First-principles data

NaCa2Ga2N2F [Cmcm] by r2SCAN => resistivity at 300 K of a square wire 8 nm wide in r2SCAN, with any correction for spin-orbit coupling 33.3 μΩ cm, Drude lifetime of the electrons at 300 K in r2SCAN, with any correction for spin-orbit coupling 13.7 fs, phonon-limited resistivity at 77 K by Ziman's formula in r2SCAN, with any correction for spin-orbit coupling 4.39 μΩ cm, plasma energy in r2SCAN, with any correction for spin-orbit coupling 3.84 eV, rise of the phonon-limited resistivity with temperature at 300 K in r2SCAN, with any correction for spin-orbit coupling 0.365 % per K, ratio of the highest to the lowest resistivity by direction 83.31
LiCa2Mg3 [P63/mmc], spin-orbit: if heavy by r2SCAN => resistivity at 300 K of a square wire 8 nm wide in r2SCAN, with any correction for spin-orbit coupling 23.9 μΩ cm, product of density and phonon-limited resistivity at 300 K 18.5 μΩ cm g/cm³
GaAl4B6 [R-3m], spin-orbit: if heavy by r2SCAN => resistivity at 300 K of a square wire 8 nm wide in r2SCAN, with any correction for spin-orbit coupling 15.0 μΩ cm
Nb3Tc4ZnSi [I4mm], spin-orbit: if heavy by r2SCAN => resistivity at 300 K of a square wire 8 nm wide in r2SCAN, with any correction for spin-orbit coupling 28.4 μΩ cm
Pd2Ag3Zn [P4/mmm], spin-orbit: if heavy by r2SCAN => resistivity at 300 K of a square wire 8 nm wide in r2SCAN, with any correction for spin-orbit coupling 18.2 μΩ cm
La3Ru2P2O4 [I4/mmm], spin-orbit: if heavy by r2SCAN => resistivity at 300 K of a square wire 8 nm wide in r2SCAN, with any correction for spin-orbit coupling 36.0 μΩ cm
Ti3Zn4Al5 [Pmmm], spin-orbit: if heavy by r2SCAN => resistivity at 300 K of a square wire 8 nm wide in r2SCAN, with any correction for spin-orbit coupling 24.0 μΩ cm
La4NdRu4As2P2O6 [I4/mmm], spin-orbit: if heavy by r2SCAN => resistivity at 300 K of a square wire 8 nm wide in r2SCAN, with any correction for spin-orbit coupling 40.0 μΩ cm
MgSc3Zr2N6 [C2/m], spin-orbit: if heavy by r2SCAN => resistivity at 300 K of a square wire 8 nm wide in r2SCAN, with any correction for spin-orbit coupling 44.2 μΩ cm
ZrNbSe2 [P-6m2], spin-orbit: if heavy by r2SCAN => resistivity at 300 K of a square wire 8 nm wide in r2SCAN, with any correction for spin-orbit coupling 39.8 μΩ cm
La2CuSiAs [P63/mmc], spin-orbit: if heavy by r2SCAN => resistivity at 300 K of a square wire 8 nm wide in r2SCAN, with any correction for spin-orbit coupling 98.2 μΩ cm
Ni3Si [Pm-3m], spin-orbit: if heavy by r2SCAN => resistivity at 300 K of a square wire 8 nm wide in r2SCAN, with any correction for spin-orbit coupling 61.6 μΩ cm
Nb5TcNi2B6 [Cm] by r2SCAN => resistivity at 300 K of a square wire 8 nm wide in r2SCAN, with any correction for spin-orbit coupling 68.5 μΩ cm, Drude lifetime of the electrons at 300 K in r2SCAN, with any correction for spin-orbit coupling 11.9 fs, phonon-limited resistivity at 77 K by Ziman's formula in r2SCAN, with any correction for spin-orbit coupling 4.45 μΩ cm, plasma energy in r2SCAN, with any correction for spin-orbit coupling 2.70 eV, rise of the phonon-limited resistivity with temperature at 300 K 0.437 % per K, ratio of the highest to the lowest resistivity by direction in r2SCAN, with any correction for spin-orbit coupling 1.32
GeSbTe3 [R3m] by the Boltzmann equation for a metal (on r2SCAN's electron-phonon coupling, with PBEsol's spin-orbit correction) => resistivity at 300 K of a square wire 8 nm wide in r2SCAN, with any correction for spin-orbit coupling 68.8 μΩ cm, Drude lifetime of the electrons at 300 K in r2SCAN, with any correction for spin-orbit coupling 6.7 fs, ratio of the highest to the lowest resistivity by direction 2.40, phonon-limited resistivity at 300 K along the best direction 48.21 μΩ cm
RuSi2 [P4/mmm], spin-orbit: if heavy by r2SCAN => resistivity at 300 K of a square wire 8 nm wide in r2SCAN, with any correction for spin-orbit coupling 53.4 μΩ cm
Na3MgAs [P4/nmm], spin-orbit: if heavy by r2SCAN => resistivity at 300 K of a square wire 8 nm wide in r2SCAN, with any correction for spin-orbit coupling 31.7 μΩ cm
La3Cu2O4Se2 [I4/mmm], spin-orbit: if heavy by r2SCAN => resistivity at 300 K of a square wire 8 nm wide in r2SCAN, with any correction for spin-orbit coupling 90.1 μΩ cm
Sc8MoB12O3 [P-3m1], spin-orbit: if heavy by r2SCAN => resistivity at 300 K of a square wire 8 nm wide in r2SCAN, with any correction for spin-orbit coupling 52.5 μΩ cm
MgTi2N3 [Immm], spin-orbit: if heavy by r2SCAN => resistivity at 300 K of a square wire 8 nm wide in r2SCAN, with any correction for spin-orbit coupling 33.2 μΩ cm
NiCuAl3 [P3m1] by r2SCAN => resistivity at 300 K of a square wire 8 nm wide in r2SCAN, with any correction for spin-orbit coupling 20.4 μΩ cm, Drude lifetime of the electrons at 300 K in r2SCAN, with any correction for spin-orbit coupling 31.0 fs, phonon-limited resistivity at 77 K by Ziman's formula 0.46 μΩ cm, plasma energy in r2SCAN, with any correction for spin-orbit coupling 5.63 eV, rise of the phonon-limited resistivity with temperature at 300 K in r2SCAN, with any correction for spin-orbit coupling 0.404 % per K, ratio of the highest to the lowest resistivity by direction in r2SCAN, with any correction for spin-orbit coupling 1.36
Sc4AsSe3 [P63/mmc], spin-orbit: if heavy by r2SCAN => resistivity at 300 K of a square wire 8 nm wide in r2SCAN, with any correction for spin-orbit coupling 40.1 μΩ cm
Fe4AlSi3 [Im-3m], spin-orbit: if heavy by r2SCAN => resistivity at 300 K of a square wire 8 nm wide in r2SCAN, with any correction for spin-orbit coupling 16.6 μΩ cm
YBeSi [P-6m2], spin-orbit: if heavy by r2SCAN => resistivity at 300 K of a square wire 8 nm wide in r2SCAN, with any correction for spin-orbit coupling 29.2 μΩ cm
Zr4CN3 [P3m1], spin-orbit: if heavy by r2SCAN => resistivity at 300 K of a square wire 8 nm wide in r2SCAN, with any correction for spin-orbit coupling 45.0 μΩ cm